At the transition-state theory on optB88-vdW//r2SCAN+rVV10 (no better than guessing on published processes) level, the initial uptake of triethylaluminium with no inhibitor on clean ruthenium (0001) versus OH-terminated amorphous SiO2 (4.1 OH/nm²) (precursor at 10 Pa) (remark: r2SCAN+rVV10 missed its lab check on sticking probabilities; first steps on ideal surfaces, not a film's selectivity; one patch of a glass that a learned potential made; the slab has a lower form; this approach missed its lab check on selectivity; uptake on Ru(0001) may be too high) shows a log10 of the ratio of the uptake rate on Ru(0001) to that on SiO2 at 150 °C of 0.0, a log10 of the ratio of the uptake rate on Ru(0001) to that on SiO2 at 250 °C of 0.0 and a log10 of the ratio of the uptake rate on Ru(0001) to that on SiO2 at 350 °C of 0.0.
According to r2SCAN ΔSCF on r2SCAN+rVV10 geometries, a C atom (bonded to 3 H and N; one of 6 alike) of intact adsorbed HfCp(NMe2)3 on pristine (001) facet of C54-type TiSi2 (coverage 0.64 per nm²) (remark: not checked against measurements; the thin slab distorts; the surface is metastable, as it has a lower form; partly dissociated, with a bond stretched by over 18%) has an initial-state part of the C 1s shift (relative to C bonded to 3 H and N in gaseous HfCp(NMe2)3, after adding the adsorbate-free surface's work function) of 0.54 eV.